Computed values

the reaction Ru(Me-amd)2(CO)* → Ru(Me-amd)2* + CO* on Al-terminated RuAl(100) (Me-amd: N,N'-dimethylacetamidinate) was studied in rev-vdW-DF2 (remark: this method missed its lab check), where its reaction barrier measured from the adsorbed reactant equals 1.79 eV.
Within transition-state theory on r2SCAN+rVV10, the reaction MoF6 → MoF5* + F* (opening one of the surface's Si-N bonds) on amorphous Si₃N₄ with 4.3×10¹⁴ cm⁻² NH₂ and 4.3×10¹⁴ cm⁻² NH (1.16 nm² supercell, gas pressure 10 Pa) (remark: this method missed its lab check on sticking probabilities; its edge-sharing tetrahedra may be unusually reactive; one patch of a glass that a learned potential made; the product can fall back, so it assumes a further step that takes 1 s; the slab has a lower form; with estimated vibrations) is found to have a log10(r_net / s⁻¹) per site at 150 °C, competing reactions neglected of 4.2, a log10(r_net / s⁻¹) per site at 250 °C, competing reactions neglected of 3.6, a log10(r_net / s⁻¹) per site at 350 °C, competing reactions neglected of 0.9 and a log10(r_net / s⁻¹) per site at 450 °C, competing reactions neglected of -1.1.
Within optB88-vdW//r2SCAN+rVV10, an inhibitor layer of aniline (bound by aniline → C6H6N* + H*, opening a bond of the surface) on amorphous SiO₂ surface with a Si-CH₃ density of 4.1 nm⁻² (A = 1.45 nm² per cell) (remark: r2SCAN+rVV10 missed its lab check on layers' densities and losses; one patch of a glass that a learned potential made; sensitive to the site; the slab may have a lower form; this layer may not form) is found to have a reaction energy per molecule for raising the grafting density from 0 to 0.7 nm⁻² of -1.42 eV, a reaction energy per molecule for raising the grafting density from 0.7 to 1.4 nm⁻² of -0.81 eV, a reaction energy per molecule for raising the grafting density from 1.4 to 2.1 nm⁻² of -0.71 eV, a reaction energy per molecule for raising the grafting density from 2.1 to 2.8 nm⁻² of -0.29 eV and a reaction energy per molecule for raising the grafting density from 2.8 to 3.4 nm⁻² of 0.41 eV.
A ruthenium-on-lithium substitution in rhombohedral NbLiO₃ (space group R3c, #161) was studied in hybrid DFT (HSE06), where its ZPL energy for hole capture by the +2 charge state equals 2.62 eV, its reorganization energy for hole capture by the q = +2 defect equals 1.02 eV, its mean phonon energy Eph for capture of a hole by the +2 charge state equals 70 meV, its lower bound to the Huang-Rhys S factor for hole capture at a centre in charge state +2 equals 14.6, its crossing-point barrier for nonradiative multiphonon hole capture by the center in charge state +2 equals 0.63 eV and its luminescence band maximum for radiative capture of a hole by the defect with charge +2 equals 1.60 eV.
A Zn atom (bonded to 4 O; to 5 O without the defect; 2.58 Å from the defect) at an O vacancy (charge +2; the missing O was bonded to 1 In and 3 Zn; nearest metals Zn at 2.0 Å, Zn at 2.1 Å, In at 2.3 Å, Zn at 2.6 Å and In at 3.2 Å) in InGaZnO₄ in the amorphous phase was studied in HSE06 on r2SCAN geometries (remark: such values missed their lab check; a learned potential made the glass), where its C_Q(⁶⁷Zn) equals -15.7 MHz.
the gas-phase ion-pair formation e⁻ + AlMe2(NH3) → AlMe2⁻ + NH3⁺ + e⁻ was studied in B2GP-PLYP-D3(BJ)//ωB97X-D3(BJ) (remark: not checked against measurements), where its thermochemical threshold at 0 K equals 10.06 eV.
Within ωB97X-D3(BJ), gaseous CuH2⁺ (singlet, rearranged, cation of: copper dihydride) is found to have a zero-point vibrational energy of 0.352 eV.
Within r2SCAN+rVV10, H-covered Rh(111) at a coverage of 8.0 H atoms/nm², starting from the clean surface (surface area of 0.75 nm² per cell) (remark: its electronic state is in doubt; r2SCAN+rVV10's magnetism here may be an artefact) is found to have a mean QTAIM charge of added hydrogen bonded to 3 neighbouring Rh in an fcc hollow of -0.17 e and an average H-Rh bond length for added H at an fcc hollow site bonded to 3 Rh of 1.838 Å.
The reaction CoCp2 → C10H9Co* + H* (by C-H scission; CoCp2 = bis(cyclopentadienyl)cobalt) on bare Ru(0001) surface (A = 1.01 nm² per cell) was studied in r2SCAN+rVV10, where its transition-state Bader charge of the reacting C atom equals -0.30 e and its transition-state Bader charge of the reacting H atom equals -0.01 e.
The reaction MoO2Cl2 → MoO2Cl* + Cl* at a full inhibitor layer of butanethiol (bound by BuSH → C4H9S* + H*; 0.8 per nm²) on pristine amorphous HfO₂ (A = 1.19 nm² per cell) was studied in optB88-vdW//r2SCAN+rVV10 (remark: not checked against measurements; an unconfirmed saddle; one patch of a glass that a learned potential made), where its transition-state energy referenced to the reactants at infinite separation equals -1.27 eV and its activation energy from the adsorbed state equals 1.01 eV.
the Si atom adsorbed on the Si-terminated (001) surface of Pt₂Si (space group I4/mmm) (without reconstruction, thermodynamically most stable termination) was studied in DFT (r2SCAN) (remark: not checked against measurements; this ideal face wouldn't be stable in equilibrium), where its E_f,eff (300 °C, stoichiometric bulk reference) equals 1.99 eV.
An O atom (bonded to 2 In, 1 Ga and 1 Zn at 1.95 to 2.33 Å) in amorphous In-Ga-Zn oxide (In:Ga:Zn = 10:1:1) (defect-free, quenched sample 2) was studied in LAK on r2SCAN geometries (remark: such values missed their lab check; a learned potential made the glass), where its oxygen-17 quadrupolar coupling C_Q equals 2.60 MHz.
a gas-phase ligand-exchange intermediate (reactants TaBr₅ + Al(CH₃)₂Cl, products TaBr₄Cl + Al(CH₃)₂Br) (singlet spin state, old bonds retained alongside the new) was studied in ωB97M-V//ωB97X-D3(BJ) (remark: not checked against measurements), where its relative enthalpy at 298 K (vs. separated reactants) equals -95.1 kJ mol⁻¹.
Within DFT (PBEsol), polar orthorhombic (Pca21) HfO2 with Y on 6.25% of the cation sites and compensating vacancies on 1.56% of the O sites ((111) film at +3% biaxial strain, one quasi-random Hf30Y2O63 cell) (remark: not checked against measurements) is found to have a direction-averaged clamped-strain static permittivity of 29.0, an out-of-plane static dielectric constant at fixed strain of 26.6, an average high-frequency dielectric constant ε∞ of 5.03, a static dielectric constant for E ∥ a (long axis), clamped cell of 21.8, a static relative permittivity εr along the b axis at constant strain of 30.5 and a static k value along the polar c axis at fixed strain of 34.6.
C at the Σ13 (510) symmetric tilt grain boundary about [001] in bcc Mo (1 solute atom per 0.76 nm²) was studied in RPBE (remark: only its sign in r2SCAN was checked against measurements), where its Δ(2γ_int) per solute atom in the Rice-Wang model, solute in the as-cleaved position (negative = embrittling) equals -0.13 eV.
H₂ adsorbed on bare bixbyite-structured In₂O₃(111) (adsorbed without dissociation, 0.56/nm²) was studied in rev-vdW-DF2//r2SCAN+rVV10, where its adsorption energy (negative if bound) equals -0.10 eV.
the gas-phase reaction Pb(OEt)2 → PbH(OEt) + MeCHO was studied in ωB97M(2)//PBE0-D3(BJ) (remark: not checked against measurements; the saddle lies below the separated products), where its one-step activation enthalpy at 298 K equals 111.8 kJ mol⁻¹.
Interstitial H next to interstitial H in wurtzite ZnO (space group P63mc) (charge 0, C3v symmetry, local vibrational mode: the highest of 3, mainly a stretch of H-H) was studied in RPBE at r2SCAN's lattice, where its harmonic wavenumber equals 4194 1/cm.
Within PBEsol (partly with r2SCAN force constants) + T-matrix and Boltzmann transport, the Si vacancy in 3C-SiC (charge state +2, free-carrier scattering neglected) (remark: the same calculation in r2SCAN missed its lab check on dopants that give free carriers; the defect's scattering is probably a little low; may not be converged in the phonon mesh; the change in the bonds probably reaches beyond the atoms calculated; rough, as its electronic state depends on the k-points; a lower structure may have been missed; this charge state may not be the stable one; sensitive to a small gap between the defect's levels) is found to have a phononic thermal conductivity at 300 K with 1 × 10¹⁷ defects per cubic centimeter of 481 W/m·K, a κL at 300 K with 1 × 10¹⁸ defects/cm³ of 465 W/m·K, a κL at 300 K with 1 × 10¹⁹ defects/cm³ of 362 W/m·K and a κ_latt(300 K) at a defect concentration of 1×10²⁰ cm⁻³ of 169 W/m·K.
Within ωB97M-V//r2SCAN+rVV10, HF on the (100)-(2×1) face of diamond with one H per dimer atom (adsorbed without dissociation, 0.99/nm²) (remark: not checked against measurements) is found to have an adsorption energy (negative if bound) of -0.11 eV.
Within B2GP-PLYP-D3(BJ)//ωB97X-D3(BJ), the Ga(NH₂) + H⁻ channel of DEA to gaseous GaH(NH₂) (remark: not checked against measurements) is found to have a thermochemical threshold at 0 K of 0.74 eV.
Within LC-ωPBE-D3(BJ)/SMD//B3LYP-D4, Si–O bond scission by the F⁻ ion in water for the SiH₂(OSiH₃)–OSiH₃ cluster model of hydrogen silsesquioxane (HSQ) (associative pathway, 3 additional explicit waters, etchant concentration 1 mol/L) (remark: this method missed its lab check; the change with temperature is unreliable; rough, as its top isn't a saddle) is found to have a log10 of the per-bond transition state theory rate in s⁻¹ at 80 °C in 1 M etchant of -6.2.
Within r2SCAN-D4//PBE0-D3(BJ), the gas-phase reaction SiH3Cl → SiHCl + H2 is found to have a reaction enthalpy at 298 K of 210.2 kJ mol⁻¹.
AlPt₂ (space group Pnma, #62) was studied in rev-vdW-DF2, where its maximum phonon frequency without LO-TO splitting equals 336 1/cm, its ZPE equals 0.030 eV atom⁻¹ and its vibrational contribution to the molar entropy at 298 K, per mole of formula units equals 108.8 J/(mol K).